Computed values

BaSr2(PO4)2 (#166) by r²SCAN + SOC => SOC-induced valence-band spin splitting 0.00 meV, valence-band spin-splitting strength αv 0.00 eV Å, magnitude of the conduction-band spin splitting 0.00 meV, conduction band spin splitting parameter αc 0.00 eV Å
Ni3AuN (#47) by DFT (r2SCAN) => Im ε_inter at ħω = 0.5 eV 40, Im ε_inter at ħω = 0.75 eV 54, Im ε_inter at ħω = 1 eV 46, Im ε_inter at ħω = 1.25 eV 34, Im ε_inter at ħω = 1.5 eV 27, Im ε_inter at ħω = 2 eV 18
CsRbWS4 (#11) by r²SCAN+rVV10 => atomic volume 31 Å3/atom
La4ThP5 (#87) by r²SCAN+rVV10 => lightness (L*) 64, color coordinate a* 1, colour coordinate b* 2, CIE 1976 a,b chroma 3
Tl2PaSn2S6 (C2/m) by r²SCAN+rVV10 => density of states at the Fermi energy 0.47 per eV per atom
Ti5Sb3 (#193) by DFT (r2SCAN) => saturation magnetisation μ_0M_s 0.13 T, spin polarization P at the Fermi energy 28 %
Zr2Ni9Al (#123) by DFT (r2SCAN) => density of states at the Fermi energy 0.38 per eV per atom
KHCO2 (potassium formate) (#63) by DFT (r2SCAN) => mean Bader effective charge QB of K 0.88 e, mean Bader effective charge QB of H 0.05 e, mean Bader effective charge QB of C 1.69 e, mean Bader effective charge QB of O -1.31 e
CrSi4O10 (#2) by hybrid DFT (HSE06) => maximum absolute local magnetic moment on Cr (atomic-sphere integration) 1.57 μB
La2Mn3IrSi4 (#115) by DFT (r2SCAN) => ħω_p 2.00 eV, root-mean-square Fermi velocity 2.63 ×10⁵ m/s, product of resistivity and mean free path 35.0 ×10⁻¹⁶ Ω m², ħω_p,min 1.96 eV, largest intraband plasma frequency 2.06 eV, resistivity × MFP along the best axis 34.5 ×10⁻¹⁶ Ω m²
C14H14O7Zn (#4) by r²SCAN+rVV10 => energy spacing of the two uppermost valence bands 0.19 eV
CsCr3S3 (#176) by DFT (r2SCAN) => magnetic moment per atom 0.0 μB/atom
Zr2Te (C2/m) by r²SCAN+rVV10 => heat of formation -0.7 eV/atom
Pt9In2Ga (#123) by DFT (r2SCAN) => Im ε_inter at ħω = 0.5 eV 29, Im ε_inter at ħω = 0.75 eV 27, Im ε_inter at ħω = 1 eV 28, Im ε_inter at ħω = 1.25 eV 24, Im ε_inter at ħω = 1.5 eV 26, Im ε_inter at ħω = 2 eV 40
SrFeN3 (#63) by DFT (r2SCAN) => mean combined spin moment of each Fe atom and the polarization it induces 2.31 μB
Sr2PtCu (R3m) by r²SCAN+rVV10 => worst-axis ρ0λ 20.8 ×10⁻¹⁶ Ω m²
C13H12O2S2 (#4) by hybrid DFT (HSE06) => computed band gap 3.6 eV
Hf2Zr8Ti (#12) by DFT (r2SCAN) => heat of formation 0.1 eV/atom
BaRhBN (P4/nmm) by DFT (r2SCAN) => mean Bader effective charge QB of Ba 1.40 e, mean Bader effective charge QB of Rh -0.34 e, mean Bader effective charge QB of B 0.94 e, mean Bader effective charge QB of N -2.01 e
ordered Cu2Ga0.5Al0.5 (#12) by DFT (r2SCAN) => Re εr at 633 nm wavelength -12, Im(ε) at 633 nm 15
Ba2Ga5Ge3 (#115) by DFT (r2SCAN) => Im ε_inter at ħω = 3 eV 19, Im ε_inter at ħω = 5 eV 6.3
Sr2RhIrO8 (#2) by DFT (r2SCAN) => band-gap shift per unit pressure -11.9 meV/GPa, computed ∂Eg/∂(ln V) 0.71 eV, computed aV (lowest direct gap) 0.61 eV, modulus of hydrostatic compression 59.7 GPa
K3BiTa2O9 (#164) by hybrid DFT (HSE06) => computed direct gap Eg^dir 3.31 eV, computed electronic band gap Eg with SOC included 3.02 eV, computed Eg^dir (with SOC) 3.35 eV
C6H8Ag2N4O6S (#2) by r²SCAN+rVV10 => in-plane conduction-band effective mass 2.5 m0, conduction-band density-of-states effective mass 7.6 m0, effective density of states at the conduction band edge at 300 K 5.2e+20 cm^-3, CB1–CB2 separation 0.04 eV, mh 8.7 m0, in-plane hole effective mass m*h,∥ 5.8 m0